Computed values

Calculations on a surface Ti atom (bonded to H and 5 N; level with the adsorbate-free surface's top heavy atom) beside the adsorbed product of the step H2O → OH* + H* (H2O dissociates at a bond to H) on clean TiN(100) (surface coverage 0.86 nm⁻²) with PBEsol ΔSCF on r2SCAN+rVV10 geometries (remark: its lab check passed, but had no case like this; the product may have lower forms) yield a Ti 2p3/2 binding energy shift relative to the substrate peak of 0.11 eV.
With r2SCAN ΔSCF on r2SCAN+rVV10 geometries, we obtain for a Ti atom (in C9H24N3Ti; bonded to 3 N, and to O of the surface) of the adsorbed product of the step O-H* + Ti(NEtMe)4 → O-Ti(NEtMe)3* + HNEtMe on (001)-oriented anatase TiO2 after surface hydroxylation (4.7 × 10¹⁴ terminal OH groups/cm²) (surface coverage 0.78 nm⁻²) (remark: its lab check passed, but had no case like this; the real surface's full reconstruction is left out; the product may have lower forms; less sure for a transition metal in a compound) a Ti 2p3/2 binding energy shift relative to the substrate peak of -2.61 eV, a Ti 2p3/2 BE shift from the substrate line (initial-state part only) of -2.79 eV and a relaxation contribution to the Ti 2p3/2 chemical shift with respect to the substrate peak of 0.18 eV.